DFT results

HSE predicts that an N dangling bond back-bonded to two Si with F added, near the interface of Si<sub>3</sub>N<sub>4</sub> with the polar faces of Al<sub>0.25</sub>Ga<sub>0.75</sub>N (Al<sub>0.25</sub>Ga<sub>0.75</sub>N(0001) metal face/a-Si<sub>3</sub>N<sub>4</sub> interface 1, 3.3 Å into the Si<sub>3</sub>N<sub>4</sub>) (remark: one site in one model; the site was built around H, so may be tight; a lower structure may be missing; a nearby site is lower; a lower state of another sort isn't counted; not checked against measurements) has a binding energy with respect to atomic F (positive = exothermic binding), q = 0 → 0 of 2.41 eV and a F binding energy E<sub>b</sub> (free-atom reference, E<sub>F</sub> at the Al<sub>0.25</sub>Ga<sub>0.75</sub>N VBM, positive = bound) of 2.13 eV.
HISS gives oxygen-vacancy–fluorine complex near the interface of an amorphous ZrO<sub>2</sub> film on amorphous Al<sub>2</sub>O<sub>3</sub> (0.1 Å into the a-Al<sub>2</sub>O<sub>3</sub> from interface 1) (remark: one site in one model; a nearby site is lower; a lower state of another sort isn't counted; not checked against measurements) a binding energy with respect to atomic F (positive = exothermic binding), q = 0 → 0 of 6.69 eV.
r²SCAN predicts that a near-interface V_O–F defect in the m-HfO<sub>2</sub>(001)/a-SiO<sub>2</sub> stack (z = 0.5 Å into m-HfO<sub>2</sub>, with z = 0 at interface 2) (remark: one site in one model; includes a wider rearrangement of the stack; not checked against measurements) has a binding energy with respect to atomic F (positive = exothermic binding), q = +1 → +1 of 6.61 eV, a binding energy with respect to atomic F (positive = exothermic binding), q = -1 → -1 of 7.32 eV, a binding energy with respect to atomic F (positive = exothermic binding), q = -2 → -2 of 7.77 eV, a binding energy (positive if bound) relative to a free F atom (Fermi level at the VBM of monoclinic HfO2) of 4.11 eV, a binding energy (positive if bound) relative to a free F atom (Fermi level at mid-gap of monoclinic HfO2) of 6.40 eV and a binding energy (positive if bound) relative to a free F atom (Fermi level at the CBM of monoclinic HfO2) of 7.39 eV.
HISS gives oxygen-vacancy–fluorine complex near the interface of an amorphous La<sub>2</sub>O<sub>3</sub> film on amorphous SiO<sub>2</sub> (2.4 Å into the a-La<sub>2</sub>O<sub>3</sub> from interface 1) (remark: one site in one model; a broken-symmetry spin state; includes a wider rearrangement of the stack; not checked against measurements) an E<sub>b</sub>(F) at E<sub>F</sub> = E<sub>C</sub> of a-La<sub>2</sub>O<sub>3</sub> (vs. free F atom, E<sub>b</sub> > 0 means bound) of 6.73 eV.
r²SCAN predicts that a nitrogen dangling bond with three Ga neighbours plus an added F atom, near the interface of an Al<sub>2</sub>SiO<sub>5</sub> on GaN(0001) stack (in the GaN, 1.2 Å away from interface 2 with Al<sub>2</sub>SiO<sub>5</sub>, nitrogen face (000-1)) (remark: one site in one model; the site was built around H, so may be tight; a lower structure may be missing; not checked against measurements) has a binding energy with respect to atomic F (positive = exothermic binding), q = 0 → 0 of 2.59 eV.
HISS gives oxygen-vacancy–fluorine complex near the interface of an amorphous La<sub>2</sub>O<sub>3</sub> film on amorphous HfO<sub>2</sub> (0.5 Å into the a-HfO<sub>2</sub> from interface 1) (remark: one site in one model; a lower structure may be missing; not checked against measurements) an energy gain on capture of a free F atom (positive if bound), Fermi level at the a-La<sub>2</sub>O<sub>3</sub> valence band maximum of 2.92 eV and a F binding energy with E<sub>F</sub> at midgap of a-La<sub>2</sub>O<sub>3</sub> (free-atom reference, positive = bound) of 5.60 eV.
HISS predicts that a Ge dangling bond with three O back-bonds plus an added F atom near the interface between GeO<sub>2</sub> and Ge(111) (5.9 Å into the a-GeO<sub>2</sub> from interface 2) (remark: one site in one model; the site was built around H, so may be tight; a lower structure may be missing; not checked against measurements) has a binding energy with respect to atomic F (positive = exothermic binding), q = 0 → 0 of 5.39 eV and a binding energy referenced to a single F atom in vacuum (n-type limit with E<sub>F</sub> at the Ge CBM, positive for exothermic binding) of 5.26 eV.
HSE gives a Si dangling bond (backed by two Si and one O) with added F near the interface of Al-doped HfO2/SiO2 on Si(001) (0.6 Å into the silicon from its upper (001) interface with SiO<sub>2</sub> (interface 1)) (remark: one site in one model; the site was built around H, so may be tight; a lower structure may be missing; not checked against measurements) a binding energy with respect to atomic F (positive = exothermic binding), q = 0 → 0 of 6.15 eV, a F binding energy with respect to the isolated atom, Fermi energy at the valence-band edge of Si (positive if binding is favourable) of 5.85 eV, an E<sub>b</sub> vs. free F atom (E<sub>F</sub> at Si midgap, positive if bound) of 6.15 eV and a binding energy referenced to a single F atom in vacuum (n-type limit with E<sub>F</sub> at the Si CBM, positive for exothermic binding) of 6.15 eV.